DFT results

## Cu (100), bare, MoCl5 adsorbed on a full inhibitor layer of (dimethylamino)trimethylsilane (bound by SiMe3(NMe2) → SiC5H14N* + ½ H2; 2.0 per nm²), less one molecule per cell,, 1.01 nm² cell
transition-state theory on optB88-vdW//r2SCAN+rVV10 results
remark: not checked against measurements; with estimated vibrations
Arrhenius activation energy of molecular desorption (400 °C): 3.53 eV
log10 of the rate constant of molecular desorption in s⁻¹ (250 °C): -16.5
log10 of the rate constant of molecular desorption in s⁻¹ (400 °C): -8.9
log10 of the rate constant of molecular desorption in s⁻¹ (550 °C): -4.1

## W (110), bare, reaction HfCp(NMe2)3 → Hf(C5H5)(NMe2)2* + NMe2* (HfCp(NMe2)3 = (cyclopentadienyl)tris(dimethylamido)hafnium) at a full inhibitor layer of butanethiol (bound by BuSH → C4H9S* + ½ H2; 6.1 per nm²), 1.48 nm² cell, gas at 10 Pa
transition-state theory on r2SCAN+rVV10 results
remark: not checked against measurements; from a constrained structure, not a true saddle; the final products' energy is unknown; with estimated vibrations
log10 of the net rate per site in s⁻¹, ignoring competing reactions (150 °C): -113.7
log10 of the net rate per site in s⁻¹, ignoring competing reactions (250 °C): -93.4
log10 of the net rate per site in s⁻¹, ignoring competing reactions (350 °C): -79.5

## bare TaN(100) (cubic, distorted), HfCl4 adsorbed on a full inhibitor layer of aniline (bound by aniline → C6H6N* + ½ H2; 3.9 per nm²), less one molecule per cell,, 1.54 nm² cell
r2SCAN+rVV10 results
remark: not checked against measurements; its electronic state is in doubt; the ideal slab's distortion is peculiar to this cell
molecular adsorption energy (negative if bound): -3.04 eV

## Ru (0001), bare, reaction Ru(EtCp)2 → C14H17Ru* + H* (by C-H scission; Ru(EtCp)2 = bis(ethylcyclopentadienyl)ruthenium) at a full inhibitor layer of (dimethylamino)dimethyl(octyl)silane (bound by SiMe2(nOct)(NMe2) → SiC12H28N* + ½ H2; 1.9 per nm²), 1.57 nm² cell
r2SCAN+rVV10 results
reacting C-H distance at the transition state: 1.53 Å
reacting H-Ru distance at the transition state: 1.65 Å
reacting C-Ru distance at the transition state: 2.83 Å

## amorphous SiO2 with 4.1 OH per nm², H2O adsorbed on a full inhibitor layer of (dimethylamino)dimethyl(octyl)silane (bound by SiMe2(nOct)(NMe2) + H* → SiC10H23* + C2H7N; 2.8 per nm²), 1.45 nm² cell
HSE06-D3(BJ)//r2SCAN+rVV10 results
remark: r2SCAN+rVV10 missed its lab check on layers' densities and losses; one patch of a glass that a learned potential made; the reference surface relaxed to a lower form; the slab has a lower form
molecular adsorption energy (negative if bound): -0.31 eV

## hydroxylated wurtzite ZnO(0001), with 5.6 bridging OH per nm², reaction HfCl4 → HfCl3* + Cl* at a full inhibitor layer of (dimethylamino)trimethylsilane (bound by SiMe3(NMe2) + H* → SiC3H9* + C2H7N; 2.8 per nm²), less one molecule per cell,, 1.44 nm² cell, gas at 10 Pa
transition-state theory on rev-vdW-DF2//r2SCAN+rVV10 results
remark: not checked against measurements; the polar slab has an unscreened field; the product can fall back, so it assumes a further step that takes 1 s; with estimated vibrations
log10 of the net rate per site in s⁻¹, ignoring competing reactions (150 °C): -4.1
log10 of the net rate per site in s⁻¹, ignoring competing reactions (250 °C): -3.2
log10 of the net rate per site in s⁻¹, ignoring competing reactions (350 °C): -2.6

## Co (0001), bare, MoCl5 adsorbed on a full inhibitor layer of ethanol (bound by EtOH → C2H5O* + ½ H2; 5.4 per nm²), less one molecule per cell,, 1.47 nm² cell
r2SCAN+rVV10 results
remark: not checked against measurements; the reference layer relaxed to a lower form
molecular adsorption energy (negative if bound): -3.85 eV

## bare NiAl(110) surface, tetrakis(dimethylamido)hafnium adsorbed on a full inhibitor layer of butanethiol (bound by BuSH → C4H9S* + ½ H2; 6.5 per nm²), 0.92 nm² cell
r2SCAN+rVV10 results
remark: crowded by its periodic images
shortest distance from the molecule's H to an inhibitor's H: 2.12 Å
height of the precursor's Hf above the undisturbed layer's top heavy atom: 4.0 Å
net Bader charge of the adsorbed molecule: 0.01 e